Computed values

r2SCAN gives triclinic Nb$_{48}$SbSi$_{15}$ ($\bar{1}$11) [P1, No. 1] a surface energy of 2.39 J/m².